Calculations on Cu1 O8 Pt3 (space group R3̄m) with r2SCAN+U+rVV10 yield a Cu spin moment magnitude (with SOC) of 0.86 μB. With r²SCAN, we obtain for Ba1 Fe2 N4 Sr2 (space group Immm) a Ba 5p orbital occupancy per atom of 5.9, an occupied Ba 5p band center relative to the valence band maximum of -12.93 eV, a Fe 3d orbital occupancy per atom of 6.3, an occupied Fe 3d band center relative to the valence band maximum of -2.48 eV, a N 2p orbital occupancy per atom of 4.4 and an occupied N 2p band center relative to the valence band maximum of -2.84 eV. With r2SCAN with spin–orbit coupling, we obtain for LiSn2F5 (space group Cc) a band gap E_g including spin-orbit coupling (r2SCAN) of 3.53 eV. Calculations on ordered K₀.₅Na₀.₅MnF₃ (space group Cm) with r2SCAN+U yield a theoretical E_g^dir of 4.03 eV. With r²SCAN, we obtain for Cl1 O4 Sb2 Tb1 (space group P4/mmm) a hole effective mass m_h* in the (001) plane of 0.68 mₑ and a hole effective mass along [001] of 1.6 mₑ. Calculations on the 193Ir Mössbauer spectrum of YCoIr (space group Imma) with r²SCAN yield a δ_IS (Ir, rel. to Ir metal) of 1.28 mm/s. With r²SCAN, we obtain for Ba8 Ir1 Pd1 Pt2 (space group Cmmm) (remark: metallic, and in good metals electrons carry most of the heat) a bulk-to-shear modulus ratio of 2.21, a speed of longitudinal sound waves of 2.64 km/s, a speed of sound (transverse waves) of 1.40 km/s, an average sound speed v_avg of 1.56 km/s, a T_D of 133 K and a κ_min of 0.25 W/m·K. Calculations on Mo1 N4 Sc3 (space group P2/c) with HSE yield a theoretical E_g^dir of 1.45 eV. With r²SCAN, we obtain for Co2 Hf3 Mn1 (space group P4/mmm) an interband ε_2 averaged over 800–2500 nm of 21. Calculations on iridium-193 Mössbauer spectra of Ir1 Pt4 (space group I4/m) with r²SCAN yield a δ_IS (Ir, rel. to Ir metal) of -0.70 mm/s. With r²SCAN, we obtain for Sn5 Sr3 (space group Cmcm) a N(E_F) with SOC of 0.41 per eV per atom. With r²SCAN, we obtain for Cs1 F3 H2 (space group P2₁2₁2₁) a mean net atomic charge of Cs from Bader analysis of 0.95 e, a mean net atomic charge of H from Bader analysis of 0.74 e and a mean net atomic charge of F from Bader analysis of -0.81 e. Calculations on Ca2 Cu1 F8 Sr1 (space group P1̄) with r²SCAN yield a dE_g/dP of -42.3 meV/GPa, a theoretical volumetric deformation potential of the energy gap of 2.54 eV, a theoretical derivative of the smallest direct gap with respect to ln V of 2.55 eV, a log-log slope of magnetic moment versus volume of 0.08 and a bulk modulus −V(∂P/∂V) of 60.0 GPa. Calculations on Co1 Ga2 Ir2 Mg1 Ti2 (space group P4̄m2) with r²SCAN yield a N(E_F) with SOC of 0.46 per eV per atom. Calculations on Ca1 O10 P2 V2 (space group Fdd2) with r2SCAN+U yield a G of 73.9 GPa, a Young's modulus (Y) of 185 GPa, a Poisson's ratio of 0.25, a theoretical density of 3.63 g/cm3, a bulk modulus −V(∂P/∂V) of 121 GPa and a universal anisotropic index of 0.35. With r2SCAN+rVV10, we obtain for Bi2 Ca1 Cu2 O4 Te2 (space group I4/mmm) a V_zz at the Ca nucleus of -1.67 ×10²¹ V/m², an EFG asymmetry (Ca) of 0.00, a size of the Ca NMR quadrupolar coupling C_Q of 1.65 MHz, a max. NQR freq. (Ca) of 0.354 MHz, a V_zz at the Bi nucleus of -27.2 ×10²¹ V/m² and an EFG asymmetry (Bi) of 0.00.